{"formula": "Zr5CdPb3", "sg": "P63/mcm", "case": "neutral Cd vacancy, 36-atom cell", "xc": "DFT (r2SCAN)", "mean radial shift ⟨Δr⟩ of the defect's first neighbours (negative if inward) [Å]": -0.106, "maximum atomic displacement in the host lattice [Å]": 0.157}
{"formula": "Sc2RuNi", "sg": "Fm-3m", "xc": "DFT (PBEsol)", "enthalpy of formation [eV/atom]": -0.6}
{"formula": "RuAl5", "sg": "I4/mcm", "xc": "PBEsol+DMFT", "largest long-lived d-shell local moment in the paramagnetic state [μB]": 0.076, "largest instantaneous d-shell moment m_inst [μB]": 1.352}
{"formula": "Pt₂PdSb₂(101̄1) slab", "sg": "R3̄m", "case": "10.3 Å thick film", "xc": "r2SCAN+SOC", "workfunction [eV]": 4.8}
{"formula": "Y2ZrZn3", "sg": "P-3m1", "case": "neutral Zr-on-Y antisite, 36-atom cell", "xc": "DFT (r2SCAN)", "near-Fermi-level density of states (DOS, window half-width ≈ 0.4 eV) [states/eV per atom]": 0.839}
{"formula": "AlKS₂", "sg": "C2", "case": "Kᵢ×, periodic cell with 32 atoms", "xc": "DFT (r2SCAN)", "remark": "doubtful: the moment doesn't fit the electron count, so bands are partly filled on this k-mesh", "total spin moment per cell [μB]": 0.750, "largest atomic spin magnetic moment [μB]": 0.030}
{"formula": "Pt₂MoSi₂Ge(010) slab", "sg": "Pmc2₁", "case": "9.3 Å thick film", "xc": "hybrid DFT (HSE06)", "near-Fermi-level density of states (DOS, window half-width ≈ 0.2 eV) [states/eV per atom]": 0.363}
{"formula": "SrMg2SnSi", "sg": "I4mm", "case": "Sb substituting for Sn, 1 in 5", "xc": "DFT (r2SCAN)", "near-Fermi-level density of states (DOS, window half-width ≈ 0.4 eV) [states/eV per atom]": 0.306}